Calculated properties

HSE06 hybrid DFT run on monoclinic hafnium dioxide, Pd-on-Hf substitution (Pd_Hf), net spin moment: 1 μB for charge -3, 0 μB for charge -4 (remark: it has rearranged away from the named sites; a lower electronic state was found; such values missed their lab check) finished: relaxation energy in charge state -3, from the equilibrium geometry of charge state -4 = 1.92 eV, relaxation energy in charge state -4, from the equilibrium geometry of charge state -3 = 1.93 eV
DD-r²SCAN run on 4H-SiC in P63mc, vacancy of C next to a vacancy of C, on the hexagonal site of C and the quasi-cubic site of C, net spin 0 μB at charge +2 and 1 μB at charge +1 (remark: such values missed their lab check) finished: relaxation energy in charge state +2, from the equilibrium geometry of charge state +1 = 0.54 eV, electron–phonon coupling strength (Huang–Rhys factor) in charge state +2, from the geometry of charge state +1 = 12, ħΩ (charge +2, +2/+1 configuration coordinate) = 41 meV, relaxation energy in charge state +1, from the equilibrium geometry of charge state +2 = 0.57 eV, electron–phonon coupling strength (Huang–Rhys factor) in charge state +1, from the geometry of charge state +2 = 12, ħΩ (charge +1, +2/+1 configuration coordinate) = 44 meV
HISS run on beta-Si3N4 in P63/m, interstitial C, net spin 0 μB at charge +4 and 1 μB at charge +3 (remark: an unsure charge correction; such values missed their lab check) finished: relaxation energy in charge state +4, from the equilibrium geometry of charge state +3 = 1.56 eV, electron–phonon coupling strength (Huang–Rhys factor) in charge state +4, from the geometry of charge state +3 = 19, ħΩ (charge +4, +4/+3 configuration coordinate) = 79 meV, relaxation energy in charge state +3, from the equilibrium geometry of charge state +4 = 1.29 eV, electron–phonon coupling strength (Huang–Rhys factor) in charge state +3, from the geometry of charge state +4 = 16, ħΩ (charge +3, +4/+3 configuration coordinate) = 75 meV
HISS run on diamond cubic elemental silicon in Fd-3m, cubic, interstitial O atom adjacent to an interstitial H atom (Oᵢ–Hᵢ), net spin moment: 0 μB for charge +1, 1 μB for charge 0 (remark: one charge is never the lowest (negative U); such values missed their lab check) finished: relaxation energy in charge state +1, from the equilibrium geometry of charge state 0 = 0.15 eV, electron–phonon coupling strength (Huang–Rhys factor) in charge state +1, from the geometry of charge state 0 = 4.3, ħΩ (charge +1, +1/0 configuration coordinate) = 35 meV, relaxation energy in charge state 0, from the equilibrium geometry of charge state +1 = 0.07 eV, electron–phonon coupling strength (Huang–Rhys factor) in charge state 0, from the geometry of charge state +1 = 3.8, ħΩ (charge 0, +1/0 configuration coordinate) = 19 meV
HSE06 hybrid DFT run on alpha-quartz SiO2 in P3221, Mg on Si's site, net spin 1 μB at charge +1 and 0 μB at charge 0 (remark: it has rearranged away from the named sites; the same atoms are lower as another defect; such values missed their lab check) finished: relaxation energy in charge state +1, from the equilibrium geometry of charge state 0 = 1.12 eV, electron–phonon coupling strength (Huang–Rhys factor) in charge state +1, from the geometry of charge state 0 = 30, ħΩ (charge +1, +1/0 configuration coordinate) = 29 meV, relaxation energy in charge state 0, from the equilibrium geometry of charge state +1 = 1.67 eV, electron–phonon coupling strength (Huang–Rhys factor) in charge state 0, from the geometry of charge state +1 = 41, ħΩ (charge 0, +1/0 configuration coordinate) = 35 meV
DD-r²SCAN run on wurtzite gallium(III) nitride, K-on-Ga substitution (K_Ga), net spin moment: 1 μB for charge -1, 0 μB for charge -2 (remark: such values missed their lab check) finished: relaxation energy in charge state -1, from the equilibrium geometry of charge state -2 = 0.67 eV, electron–phonon coupling strength (Huang–Rhys factor) in charge state -1, from the geometry of charge state -2 = 19, ħΩ (charge -1, -1/-2 configuration coordinate) = 30 meV, relaxation energy in charge state -2, from the equilibrium geometry of charge state -1 = 0.74 eV, electron–phonon coupling strength (Huang–Rhys factor) in charge state -2, from the geometry of charge state -1 = 20, ħΩ (charge -2, -1/-2 configuration coordinate) = 33 meV